Calculated properties

At the r2SCAN with spin–orbit coupling level, BaSrMgWO6 (space group F-43m) shows a valence-band spin splitting of 0.00 meV and a spin splitting of the conduction band of 0.00 meV.
According to r2SCAN with spin–orbit coupling, SeF4 (space group P212121) has a valence-band spin splitting of 0.00 meV and a spin splitting of the conduction band of 49 meV.
According to r2SCAN with spin–orbit coupling, Li3AsSe4 (space group Pmn21) has a valence-band spin splitting of 12 meV, a VB spin-splitting coefficient α of 0.20 eV Å and a spin splitting of the conduction band of 0.00 meV.
At the r2SCAN with spin–orbit coupling level, Al5In3O12 (space group Ia-3d) shows a valence-band spin splitting of 0.00 meV, a VB spin-splitting coefficient α of 0.00 eV Å, a spin splitting of the conduction band of 0.00 meV and a linear spin-splitting coefficient of the conduction band of 0.00 eV Å.